First-principles data

r2SCAN+rVV10 predicts that a two-dimensional (2D) nanosheet of PdGeS3 in Cmc21 (1 layer) has an energy of cleavage of 0.3 J m⁻².
PET-OMat-S+D3(BJ) (machine-learned potential) predicts that a two-dimensional (2D) nanosheet of ZrBrCl in R3m (1 layer) has an energy of cleavage of 0.3 J m⁻².
rVV10 gives a two-dimensional (2D) nanosheet of Mo2SSe2Te in C2/m (2 layers) an energy of cleavage of 0.5 J m⁻².
MACE-MPA-0+D3(BJ) (machine-learned potential) predicts that a two-dimensional (2D) nanosheet of ZrTiS4 in P2/m (1 layer) has an energy of cleavage of 0.4 J m⁻².
rVV10 gives a two-dimensional (2D) nanosheet of RhBr3 in C2/m (4 layers) an energy of cleavage of 0.3 J m⁻².
r2SCAN+D3(BJ) gives a two-dimensional (2D) nanosheet of BaSbSe2F in P21/c (1 layer) an energy of cleavage of 0.3 J m⁻².
DFT (LDA) predicts that a two-dimensional (2D) nanosheet of Ta2NiS4 in P-3m1 (2 layers) (remark: doubtful) has an energy of cleavage of 0.2 J m⁻².
r2SCAN+D3(BJ) gives a sheet of Hf2Se3Te in Pm (2 layers) an energy of cleavage of 0.3 J m⁻².